First-principles data

- clean W(110) surface, reaction HfCl4 → HfCl3* + Cl* at a full inhibitor layer of 3-hexyne (bound by hexyne → C6H9* + ½ H2; 3.4 per nm²), less one molecule per cell,, 1.48 nm² cell, gas at 10 Pa: transition-state theory on optB88-vdW//r2SCAN+rVV10 (remark: not checked against measurements; from a constrained structure, not a true saddle; the top may be a constrained point on the way into the layer; with estimated vibrations) Arrhenius activation energy for reaction from the adsorbed state (250 °C) 0.30 eV, log10 of the forward rate constant from the adsorbed state (s⁻¹) at 250 °C 9.2, log10 of the back-reaction rate constant in s⁻¹ at 250 °C 1.1, log10 γ (γ = reaction probability per collision) at 250 °C -2.4